Computed values

Compound, Space group, Method, Intrinsic coherence length ξ_0 from r²SCAN [nm], "λ_L (clean limit, r2SCAN) [nm]", r2SCAN product λ⟨ω²⟩ of EPC constant and mean square phonon frequency [meV²], Logarithmic average phonon frequency ω_log in r2SCAN [meV]
Ho2Rh3Sn5, Cmc2_1, r²SCAN, 3455, 71, 69, 10.9